DFT results

[ωB97X-D3(BJ)] gaseous MoBr3, name: molybdenum tribromide: Hirshfeld charge on the Mo atom = 0.47 e, Hirshfeld charge on each Br atom = -0.15 e, Hirshfeld spin population on the Mo atom = 2.71, Hirshfeld spin population on each Br atom = 0.10
[ωB97X-D3(BJ)] gaseous MoCp2Br, name: bromobis(cyclopentadienyl)molybdenum: Hirshfeld charge on the Mo atom = 0.39 e, Hirshfeld charge on each cyclopentadienyl ligand = -0.03 e, Hirshfeld charge on the Br atom = -0.32 e, Hirshfeld spin population on the Mo atom = 0.76, Hirshfeld spin population on each cyclopentadienyl ligand = 0.07, Hirshfeld spin population on the Br atom = 0.09
[ωB97X-D3(BJ)] gaseous Mo(C2H4)(CO)3⁺, doublet, cation of: tricarbonyl(ethylene)molybdenum: Hirshfeld charge on the Mo atom = 0.58 e, Hirshfeld charge on the ethylene ligand = 0.20 e, least positive Hirshfeld charge on one carbonyl ligand = 0.03 e, most positive Hirshfeld charge on one carbonyl ligand = 0.16 e, Hirshfeld spin population on the Mo atom = 0.76, Hirshfeld spin population on the ethylene ligand = 0.02
[ωB97X-D3(BJ)] gaseous MoF5(SH)⁺, doublet, rearranged, cation of: pentafluoro(sulfanyl)molybdenum: Hirshfeld charge on the Mo atom = 1.13 e, least positive Hirshfeld charge on one F atom = -0.14 e, most positive Hirshfeld charge on one F atom = -0.03 e, Hirshfeld spin population on the Mo atom = 0.78, lowest Hirshfeld spin population on one F atom = 0.00, highest Hirshfeld spin population on one F atom = 0.09
[ωB97X-D3(BJ)] gaseous MoO(acac)2, name: bis(acetylacetonato)oxomolybdenum: Hirshfeld charge on the Mo atom = 0.67 e, Hirshfeld charge on the lone O on the central Mo = -0.37 e, Hirshfeld charge on each acetylacetonato ligand = -0.15 e
[ωB97X-D3(BJ)] gaseous Mo(OMe)3, name: trimethoxomolybdenum: Hirshfeld charge on the Mo atom = 0.69 e, Hirshfeld charge on each methoxo ligand = -0.23 e, Hirshfeld spin population on the Mo atom = 2.66, Hirshfeld spin population on each methoxo ligand = 0.11
[ωB97X-D3(BJ)] gaseous Mo(allyl)3⁻, singlet, anion of: tris(allyl)molybdenum: Hirshfeld charge on the Mo atom = 0.47 e, least positive Hirshfeld charge on one allyl ligand = -0.59 e, most positive Hirshfeld charge on one allyl ligand = -0.42 e
[ωB97X-D3(BJ)] gaseous Mo(CO)(PMe3)⁻, doublet, anion of: carbonyl(trimethylphosphine)molybdenum (remark: a ground state's spin is unsure): Hirshfeld charge on the Mo atom = -0.41 e, Hirshfeld charge on the carbonyl ligand = -0.53 e, Hirshfeld charge on the trimethylphosphine ligand = -0.06 e, Hirshfeld spin population on the Mo atom = 0.95, Hirshfeld spin population on the carbonyl ligand = -0.07, Hirshfeld spin population on the trimethylphosphine ligand = 0.12
[ωB97X-D3(BJ)] gaseous Mo(iPr)Cl5⁺, doublet, rearranged, cation of: pentachloro(isopropyl)molybdenum: Hirshfeld charge on the Mo atom = 0.69 e, least positive Hirshfeld charge on one Cl atom = -0.02 e, most positive Hirshfeld charge on one Cl atom = 0.06 e, Hirshfeld spin population on the Mo atom = 0.77, lowest Hirshfeld spin population on one Cl atom = 0.01, highest Hirshfeld spin population on one Cl atom = 0.09
[ωB97X-D3(BJ)] gaseous Mo(NMe2)⁻, quintet, anion of: (dimethylamido)molybdenum: Hirshfeld charge on the Mo atom = -0.53 e, Hirshfeld charge on the dimethylamido ligand = -0.47 e, Hirshfeld spin population on the Mo atom = 3.83, Hirshfeld spin population on the dimethylamido ligand = 0.17
[ωB97X-D3(BJ)] gaseous MoCl3I⁺, doublet, cation of: trichloroiodomolybdenum: Hirshfeld charge on the Mo atom = 0.68 e, Hirshfeld charge on each Cl atom = 0.04 e, Hirshfeld charge on the I atom = 0.22 e, Hirshfeld spin population on the Mo atom = 0.74, Hirshfeld spin population on each Cl atom = 0.05, Hirshfeld spin population on the I atom = 0.07
[ωB97X-D3(BJ)] gaseous Mo(EtCp), name: (ethylcyclopentadienyl)molybdenum: Hirshfeld charge on the Mo atom = 0.19 e, Hirshfeld charge on the ethylcyclopentadienyl ligand = -0.19 e, Hirshfeld spin population on the Mo atom = 4.60, Hirshfeld spin population on the ethylcyclopentadienyl ligand = 0.40
[ωB97X-D3(BJ)] gaseous MoCl5(NCO), name: pentachloro(isocyanato)molybdenum: Hirshfeld charge on the Mo atom = 0.79 e, least positive Hirshfeld charge on one Cl atom = -0.16 e, most positive Hirshfeld charge on one Cl atom = -0.13 e, Hirshfeld charge on the isocyanato ligand = -0.12 e
[ωB97X-D3(BJ)] gaseous MoCl(PMe3)⁻, quintet, anion of: chloro(trimethylphosphine)molybdenum: Hirshfeld charge on the Mo atom = -0.39 e, Hirshfeld charge on the Cl atom = -0.48 e, Hirshfeld charge on the trimethylphosphine ligand = -0.13 e, Hirshfeld spin population on the Mo atom = 3.57, Hirshfeld spin population on the Cl atom = 0.08, Hirshfeld spin population on the trimethylphosphine ligand = 0.36
[ωB97X-D3(BJ)] gaseous Mo(MeCp)(CO)2⁻, singlet, anion of: dicarbonyl(methylcyclopentadienyl)molybdenum: Hirshfeld charge on the Mo atom = 0.26 e, Hirshfeld charge on the methylcyclopentadienyl ligand = -0.44 e, Hirshfeld charge on each carbonyl ligand = -0.41 e
[ωB97X-D3(BJ)] gaseous MoSF, name: fluorosulfidomolybdenum: Hirshfeld charge on the Mo atom = 0.57 e, Hirshfeld charge on the S atom = -0.27 e, Hirshfeld charge on the F atom = -0.30 e, Hirshfeld spin population on the Mo atom = 3.06, Hirshfeld spin population on the S atom = -0.12, Hirshfeld spin population on the F atom = 0.06
[ωB97X-D3(BJ)] gaseous Mo(PF3)3, name: tris(trifluorophosphine)molybdenum: Hirshfeld charge on the Mo atom = 0.31 e, Hirshfeld charge on each trifluorophosphine ligand = -0.10 e
[ωB97X-D3(BJ)] gaseous MoCl(OMe), name: chloro(methoxo)molybdenum: Hirshfeld charge on the Mo atom = 0.50 e, Hirshfeld charge on the Cl atom = -0.30 e, Hirshfeld charge on the methoxo ligand = -0.20 e, Hirshfeld spin population on the Mo atom = 3.74, Hirshfeld spin population on the Cl atom = 0.13, Hirshfeld spin population on the methoxo ligand = 0.13
[ωB97X-D3(BJ)] gaseous MoS2⁺, doublet, cation of: molybdenum disulfide: Hirshfeld charge on the Mo atom = 0.90 e, Hirshfeld charge on each S atom = 0.05 e, Hirshfeld spin population on the Mo atom = 1.23, Hirshfeld spin population on each S atom = -0.11
[ωB97X-D3(BJ)] gaseous MoOCl(OH), name: chloro(hydroxo)oxomolybdenum: Hirshfeld charge on the Mo atom = 0.77 e, Hirshfeld charge on the lone O on the central Mo = -0.33 e, Hirshfeld charge on the Cl atom = -0.25 e, Hirshfeld charge on the hydroxo ligand = -0.19 e, Hirshfeld spin population on the Mo atom = 1.83, Hirshfeld spin population on the lone O on the central Mo = -0.03
[ωB97X-D3(BJ)] gaseous Mo(CO)4(N2)⁻, doublet, anion of: tetracarbonyl(dinitrogen)molybdenum: Hirshfeld charge on the Mo atom = 0.11 e, least positive Hirshfeld charge on one carbonyl ligand = -0.28 e, most positive Hirshfeld charge on one carbonyl ligand = -0.24 e, Hirshfeld charge on the dinitrogen ligand = -0.11 e, Hirshfeld spin population on the Mo atom = 0.37, lowest Hirshfeld spin population on one carbonyl ligand = -0.03
[ωB97X-D3(BJ)] gaseous Mo(PhEt)(CO)3, name: tricarbonyl(ethylbenzene)molybdenum: Hirshfeld charge on the Mo atom = 0.24 e, Hirshfeld charge on the ethylbenzene ligand = 0.15 e, Hirshfeld charge on each carbonyl ligand = -0.13 e
[ωB97X-D3(BJ)] gaseous MoH2F4, name: tetrafluorodihydridomolybdenum: Hirshfeld charge on the Mo atom = 0.96 e, Hirshfeld charge on each H atom = -0.02 e, Hirshfeld charge on each F atom = -0.23 e
[ωB97X-D3(BJ)] gaseous MoCp2H, name: bis(cyclopentadienyl)hydridomolybdenum: Hirshfeld charge on the Mo atom = 0.36 e, Hirshfeld charge on each cyclopentadienyl ligand = -0.12 e, Hirshfeld charge on the lone H on the central Mo = -0.12 e, Hirshfeld spin population on the Mo atom = 0.84, Hirshfeld spin population on each cyclopentadienyl ligand = 0.08, Hirshfeld spin population on the lone H on the central Mo = -0.01
[ωB97X-D3(BJ)] gaseous Mo(iPrCp)H⁺, quartet, cation of: hydrido(isopropylcyclopentadienyl)molybdenum (remark: a ground state's spin is unsure): Hirshfeld charge on the Mo atom = 0.69 e, Hirshfeld charge on the isopropylcyclopentadienyl ligand = 0.46 e, Hirshfeld charge on the lone H on the central Mo = -0.15 e, Hirshfeld spin population on the Mo atom = 2.68, Hirshfeld spin population on the isopropylcyclopentadienyl ligand = 0.27, Hirshfeld spin population on the lone H on the central Mo = 0.04
[ωB97X-D3(BJ)] gaseous Mo(O2CH)2, name: bis(formato)molybdenum: Hirshfeld charge on the Mo atom = 0.61 e, Hirshfeld charge on each formato ligand = -0.30 e, Hirshfeld spin population on the Mo atom = 3.69, Hirshfeld spin population on each formato ligand = 0.16
[ωB97X-D3(BJ)] gaseous Mo(dmae)⁻, quintet, rearranged, anion of: (2-dimethylaminoethoxo)molybdenum (remark: a ground state's spin is unsure): Hirshfeld charge on the Mo atom = -0.51 e, Hirshfeld spin population on the Mo atom = 3.86
[ωB97X-D3(BJ)] gaseous MoS⁻, sextet, anion of: molybdenum monosulfide: Hirshfeld charge on the Mo atom = -0.29 e, Hirshfeld charge on the S atom = -0.71 e, Hirshfeld spin population on the Mo atom = 4.87, Hirshfeld spin population on the S atom = 0.13
[ωB97X-D3(BJ)] gaseous MoH(CO)4⁺, singlet, cation of: tetracarbonylhydridomolybdenum: Hirshfeld charge on the Mo atom = 0.60 e, Hirshfeld charge on the H atom = 0.02 e, least positive Hirshfeld charge on one carbonyl ligand = 0.07 e, most positive Hirshfeld charge on one carbonyl ligand = 0.14 e
[ωB97X-D3(BJ)] gaseous MoOClI⁻, doublet, anion of: chloroiodooxomolybdenum: Hirshfeld charge on the Mo atom = 0.20 e, Hirshfeld charge on the O atom = -0.41 e, Hirshfeld charge on the Cl atom = -0.39 e, Hirshfeld charge on the I atom = -0.40 e, Hirshfeld spin population on the Mo atom = 0.92, Hirshfeld spin population on the O atom = -0.03
[ωB97X-D3(BJ)] gaseous Mo(MeCp)(CO)2(NO), name: dicarbonyl(methylcyclopentadienyl)(nitrosyl)molybdenum: Hirshfeld charge on the Mo atom = 0.35 e, Hirshfeld charge on the methylcyclopentadienyl ligand = -0.01 e, Hirshfeld charge on each carbonyl ligand = -0.08 e, Hirshfeld charge on the nitrosyl ligand = -0.20 e
[ωB97X-D3(BJ)] gaseous MoCl4(OiPr)⁺, singlet, cation of: tetrachloro(isopropoxo)molybdenum (remark: the ion is at best metastable): Hirshfeld charge on the Mo atom = 0.83 e, least positive Hirshfeld charge on one Cl atom = -0.04 e, most positive Hirshfeld charge on one Cl atom = 0.03 e, Hirshfeld charge on the isopropoxo ligand = 0.22 e